PBEsol on r²SCAN+rVV10 geometries predicts that a Pca2_1 HfO$_{2}$ (001) slab in vacuum (6 cation layers) (polar direction c, 1×2 lateral cell, positive face capped with 2 OH⁻ and negative face with 2 H⁺, 2 Al atoms on the Hf sublattice and 1 vacant O site per 52 Å² cell, dopants confined to the outermost cation layer of the positive-polarity face) (remark: not checked against measurements; includes a lasting rearrangement of the host) has a dissolution energy of α-Al₂O₃ in the host, with monoclinic HfO$_{2}$ expelled of 0.251 eV per Al. one-shot HSE06 on r²SCAN+rVV10 orbitals and geometries gives a Pca2_1 ZrO$_{2}$ (001) slab in vacuum (6 cation layers) (polar direction c, 1×2 lateral cell, positive face capped with 2 OH⁻ and negative face with 2 H⁺, 2 Al atoms on the Zr sublattice and 1 vacant O site per 53 Å² cell, dopants confined to the outermost cation layer of the positive-polarity face) (remark: not checked against measurements; includes a lasting rearrangement of the host) a dissolution energy of α-Al₂O₃ in the host, with monoclinic ZrO$_{2}$ expelled of 0.213 eV per Al.